Crystal  Space group  Functional  Result
rubidium calcium chloride (RbCaCl3)  I4/mcm, no. 140  r2SCAN+rVV10  mean Bader charge (Rb) 0.88 e; mean Bader charge (Ca) 1.59 e; mean Bader charge (Cl) -0.82 e
V6FeCo  I4/mmm, no. 139  r2SCAN  mean Bader charge (V) 0.33 e; mean Bader charge (Fe) -0.92 e; mean Bader charge (Co) -1.06 e